Simulation summary

| Formula | Symmetry | Method | Magnetic moment per atom [μB per atom] |
|---|---|---|---|
| Th3Si | Pm-3m | PBE | 0.00 |
| Y2Rh5B2Sb | P4/mbm | PBEsol | 0.00 |
| Sr2NI | R-3m | r2SCAN+rVV10 | 0.00 |
| BeCN2 | Pmc21 | r2SCAN | 0.00 |